First-principles data

Within PBEsol, Mg4ZrTiO8 in No. 2 is found to have a reciprocal of the direction-averaged inverse hole effective mass of 0.893 m0 and an energy relative to the composition-weighted average of Mg2ZrO4 and Mg2TiO4 in their C2/m forms of 7.439 meV atom⁻¹.